DFT results

Formula; Symmetry; Case; Functional; Result
YMo₂Al₄; I4/mmm, tetragonal; -; r2SCAN meta-GGA; DOS within ~0.2 eV of E_F 0.454 states/eV per atom
Ag₂Ni₃In; R3̄m, rhombohedral; -; WC; DOS within ~0.2 eV of E_F 0.821 states/eV per atom
MgNi₂Al; Fm3̄m, cubic; -; r2SCAN meta-GGA; "DOS within ~0.2 eV of E_F 0.585 states/eV per atom; Fermi velocity averaged over the Fermi surface 5.638 10⁵ m/s; direction-averaged ω_p 6.948 eV; directionally averaged resistivity–mean free path product 7.003 10⁻¹⁶ Ω m²"
Zn₂Sn₂SeTe₃; R3m, rhombohedral; -; HSE06 hybrid DFT; DOS within ~0.2 eV of E_F 0.104 states/eV per atom
YIr; P63/mmc; -; r²SCAN+D3(BJ); "DOS within ~0.2 eV of E_F 0.940 states/eV per atom; Fermi velocity averaged over the Fermi surface 3.514 10⁵ m/s"
ScTiAl₆; P6̄m2, hexagonal; -; DFT (PBEsol); DOS within ~0.2 eV of E_F 0.449 states/eV per atom
IrCoZnGa; F-43m; -; vdW-DF2; "DOS within ~0.2 eV of E_F 0.379 states/eV per atom; Fermi velocity averaged over the Fermi surface 5.863 10⁵ m/s"
Zr₂VB₄; Immm, orthorhombic; +1.2% biaxial strain in the (001) plane; r²SCAN+rVV10; "DOS within ~0.2 eV of E_F 0.443 states/eV per atom; strain energy 3.776 meV atom⁻¹; average of the two in-plane principal stresses (tension taken as positive) 4.683 GPa"
Hf₂Ti₂CN₃; P3̄m1, trigonal; on the lattice of Hf2Zr2CN3; HSE06 hybrid DFT; DOS within ~0.2 eV of E_F 0.236 states/eV per atom
TiNb₃B₄; Pmm2, orthorhombic; -; HSEsol+SOC; DOS within ~0.2 eV of E_F 0.227 states/eV per atom
W₅Ag; Cmmm, orthorhombic; -; optB88-vdW; DOS within ~0.2 eV of E_F 0.906 states/eV per atom
HfZrCSe; P63mc; -; OFR2; DOS within ~0.2 eV of E_F 0.189 states/eV per atom
NbTa₂VC₂; Pm, monoclinic; -; r2SCAN meta-GGA; "DOS within ~0.2 eV of E_F 0.315 states/eV per atom; direction-averaged ω_p 3.111 eV; directionally averaged resistivity–mean free path product 23.14 10⁻¹⁶ Ω m²"
BaSrZn₄; Imm2, orthorhombic; -; DFT-LDA; DOS within ~0.2 eV of E_F 0.626 states/eV per atom
YTiCu₂; P4/mmm, tetragonal; -; PBEsol+SOC; "DOS within ~0.2 eV of E_F 1.126 states/eV per atom; maximum local spin moment 0.366 μ_B; highest atom-resolved orbital moment m_L in absolute value 0.002 μ_B"
NbPd₂; I4/mmm, tetragonal; -; optB88-vdW; "DOS within ~0.2 eV of E_F 0.734 states/eV per atom; Fermi velocity averaged over the Fermi surface 3.223 10⁵ m/s"